First-principles data

## amorphous InGaZnO$_4$ with a low mass density of 4.75 g cm⁻³, O atom (bonded to 3 In; 3.42 Å from the defect) at an O vacancy holding two H (charge +2; as one H on metal and a hydroxyl; the missing O was bonded to 2 In and 1 Zn; nearest metals In at 2.0 Å, Zn at 2.5 Å, Zn at 2.8 Å, Zn at 3.7 Å and Ga at 4.0 Å)
LAK on r2SCAN geometries results
remark: such values missed their lab check; a learned potential made the glass; includes a lasting rearrangement of the glass
¹⁷O C_Q: 4.92 MHz